Simulation summary

With RPBE//rev-vdW-DF2, we obtain for the reaction AlH3(N(CH3)3)* → AlH3* + N(CH3)3* on Al/Co-terminated CoAl(110) precovered with 17.6 Co per nm² (slab area 0.91 × 10⁻¹⁴ cm² per cell) (remark: the barrier may be far too high, as the path may not begin at the reactant's lowest pose; may include the slab's own magnetism; the path may rise further; only an estimate, as no saddle converged; further bonds break past the saddle) a transition-state energy referenced to the vapor-phase reactant of 1.73 eV.
With RPBE//rev-vdW-DF2, we obtain for the elementary step H₂O₂* → OOH* + H* on PF₃-covered Ir(111) with 2.9 preadsorbed PF₃ per nm² (slab area 1.03 × 10⁻¹⁴ cm² per cell) (remark: any barrier to entering the layer is left out; a reactant or product has no intact minimum; further bonds break past the saddle) a transition-state energy referenced to the vapor-phase reactant of 0.72 eV.
With RPBE//rev-vdW-DF2, we obtain for the reaction HI* → H* + I* on Ru(0001) precovered with 6.9 Cl per nm² (1.02 nm² cell) (remark: any barrier to entering the layer is left out) a transition-state energy referenced to the vapor-phase reactant of 0.86 eV.
With RPBE//rev-vdW-DF2, we obtain for the reaction AlH3(N(CH3)3)* → AlH3* + N(CH3)3* on Al-terminated γ-TiAl(110) precovered with 7.3 Br per nm² (slab area 1.37 × 10⁻¹⁴ cm² per cell) (remark: the layer has a lower arrangement that the search missed; the barrier may be too high, as the path starts above the reactants' lowest state; the saddle has no imaginary mode on a rigid slab; the surface itself rearranges; counts from the reactant's rearranged layer; the top may be too high, as its layer is in a higher form than the reactant's; may include a further rebuilding of the surface; any barrier to entering the layer is left out) a transition-state energy referenced to the vapor-phase reactant of 0.26 eV.
With r2SCAN+rVV10//rev-vdW-DF2, we obtain for Cl loss from adsorbed AlCl₃ to give AlCl₂* and Cl* on the Al/Ir termination of IrAl(110) after preadsorption of 9.8 F atoms nm⁻² (slab area 1.02 × 10⁻¹⁴ cm² per cell) (remark: the same calculation in rev-vdW-DF2 missed its lab check on clean surfaces' barriers; the layer has a lower arrangement that the search missed; the surface itself rearranges; counts from the reactant's rearranged layer; the search may have missed a lower arrangement of the layer; may include a further rebuilding of the surface; any barrier to entering the layer is left out) a transition-state energy referenced to the vapor-phase reactant of -2.52 eV.
Calculations on Rh(CH₂CHCH₂)(CO)₂(ads) → Rh(CH₂CHCH)(CO)₂(ads) + H(ads) on RhSi(011) (MnP structure, b < a < c), Si termination, Si precoverage 12.6 nm⁻² (slab area 1.58 × 10⁻¹⁴ cm² per cell) with RPBE//rev-vdW-DF2 (remark: the surface itself rearranges; the search may have missed a lower arrangement of the layer) yield a transition-state energy referenced to the vapor-phase reactant of 0.78 eV.
With rev-vdW-DF2, we obtain for the reaction Ti(N(CH3)2)3(Cp)* → Ti(N(CH3)2)3* + (Cp)* on Si-terminated C54-TiSi2(111) precovered with 13.2 H per nm² (slab area 1.82 × 10⁻¹⁴ cm² per cell) (remark: this method missed its lab check on clean surfaces' barriers; the surface itself rearranges; counts from the reactant's rearranged layer; the top may be too high, as its layer is in a higher form than the reactant's; the search may have missed a lower arrangement of the layer; may include a further rebuilding of the surface) a transition-state energy referenced to the vapor-phase reactant of 0.83 eV.
Calculations on the elementary step CH₃CH₂I(ads) → C₂H₅(ads) + I(ads) on Mo(110) at a toluene precoverage of 1.1 nm⁻² (slab area 1.75 × 10⁻¹⁴ cm² per cell) with optB88-vdW//rev-vdW-DF2 (remark: the same calculation in rev-vdW-DF2 missed its lab check on clean surfaces' barriers; any barrier to entering the layer is left out; further bonds break past the saddle) yield a transition-state energy referenced to the vapor-phase reactant of -1.21 eV.
With rev-vdW-DF2, we obtain for the reaction NiCp2* → Ni(Cp)* + (Cp)* on Ni/Si-terminated NiSi(111) precovered with 2.6 N(CH3)2 per nm² (1.54 nm² cell) (remark: this method missed its lab check on clean surfaces' barriers; any barrier to entering the layer is left out; only an estimate, as no saddle converged) a transition-state energy referenced to the vapor-phase reactant of 0.21 eV.
Calculations on Co(CH₂CHCH₂)(CO)₃(ad) → Co(CH₂CHCH)(CO)₃(ad) + H(ad) on Co/Si-terminated CoSi(100) precovered with N(CH₃)₂ at 2.6 × 10¹⁴ cm⁻² (slab area 1.56 × 10⁻¹⁴ cm² per cell) with RPBE//rev-vdW-DF2 yield a transition-state energy referenced to the vapor-phase reactant of 1.00 eV and a change in transition-state energy from the clean surface, with both energies relative to the gas of 0.89 eV.
Calculations on the reaction Si3H8* → SiH3SiH2* + SiH3* on Si-terminated NbSi2(10-12) precovered with 3.9 N(CH3)2 per nm² (1.53 nm² cell) with optB88-vdW//rev-vdW-DF2 (remark: the same calculation in rev-vdW-DF2 missed its lab check on clean surfaces' barriers; the surface itself rearranges; the layer rearranges into a higher form than its reference, and a lower one may exist; any barrier to entering the layer is left out; only an estimate, as no saddle converged) yield a transition-state energy referenced to the vapor-phase reactant of 0.63 eV.
With r2SCAN+rVV10//rev-vdW-DF2, we obtain for the reaction Cu(iPr-amd)* → Cu(CH3CH(CH2)NC(CH3)NCH(CH3)CH3)* + H* on Al-terminated θ-CuAl2(001) precovered with 2.7 CH3CH(CH2)CH3 per nm² (1.83 nm² cell, iPr-amd: N,N'-diisopropylacetamidinate) (remark: the same calculation in rev-vdW-DF2 missed its lab check on clean surfaces' barriers; the surface itself rearranges; counts from the reactant's rearranged layer; the search may have missed a lower arrangement of the layer) a transition-state energy referenced to the vapor-phase reactant of -3.07 eV and a change in transition-state energy from the clean surface, with both energies relative to the gas of 0.14 eV.
With RPBE//rev-vdW-DF2, we obtain for the decomposition of MoO₂Br₂* to MoO₂Br* + Br* over silicon-terminated tetragonal MoSi₂(112) with preadsorbed chlorine (8.1 atoms/nm²) (slab area 1.24 × 10⁻¹⁴ cm² per cell) (remark: the layer has a lower arrangement that the search missed; the barrier may be far too high, as the path may not begin at the reactant's lowest pose; the saddle has no imaginary mode on a rigid slab; the surface itself rearranges; the layer rearranges into a higher form than its reference, and a lower one may exist; may include a further rebuilding of the surface) a transition-state energy referenced to the vapor-phase reactant of 3.43 eV.
With r2SCAN+rVV10//rev-vdW-DF2, we obtain for the elementary step AlCl₃* → AlCl₂* + Cl* on RuAl(100) (Al termination) with acac pre-adsorbed at 2.5 per nm² (1.61 nm² cell, acac: acetylacetonate) (remark: the same calculation in rev-vdW-DF2 missed its lab check on clean surfaces' barriers; the saddle has no imaginary mode on a rigid slab; any barrier to entering the layer is left out) a transition-state energy referenced to the vapor-phase reactant of -2.22 eV.
With optB88-vdW//rev-vdW-DF2, we obtain for the reaction CH3OH* → CH3O* + H* on Rh(211) precovered with 2.8 CH2CHCH2 per nm² (1.07 nm² cell) (remark: the same calculation in rev-vdW-DF2 missed its lab check on clean surfaces' barriers; any barrier to entering the layer is left out) a transition-state energy referenced to the vapor-phase reactant of 0.04 eV.
With RPBE//rev-vdW-DF2, we obtain for CH₃F* → CH₃* + F* on Co(0001) (remark: the barrier may be too low, as DFT didn't follow the whole path) a transition-state energy referenced to the vapor-phase reactant of 1.29 eV.